amorphous indium gallium zinc oxide (In:Ga:Zn = 1:1:2 in atomic ratio) with interstitial hydrogen, realization no. 3 of the 162-atom cell; HSE (remark: a learned potential made the glass; not checked against measurements; the RPA puts such levels lower in energy); energy below the CB edge at which the formation energies of the most stable +1 site and the most stable -1 site cross (hydride only for charge -1) -0.95 eV; trap depth below EC of the (+1/-1) level, with the energetically preferred site taken for each charge -0.74 eV
silicon-I, interstitial calcium atom, charge +1, spin 1/2, about C3v symmetry, nucleus: Si with 4 Si at 2.34 to 2.50 Å and 1 Ca at 2.83 Å, 2.83 Å from the atom with the most spin, mean of 3 alike; PBEsol on HSE06 geometries (remark: probably depends on the cell's size); net spin within the atom's Voronoi cell 0.037 electrons
MeOH adsorbed on Ir(111), with a quarter layer of O in fcc hollows (2×2), coverage 0.98 per nm², intact; RPBE (remark: not checked against measurements); adsorption energy (negative if bound) -0.21 eV
gaseous Fe(CO)3(CNMe)⁺, doublet, cation of: tricarbonyl(methyl isocyanide)iron; r2SCAN-D4//ωB97X-D3(BJ) (remark: a ground state's spin is unsure); electronic energy difference E(quartet) − E(doublet) 0.50 eV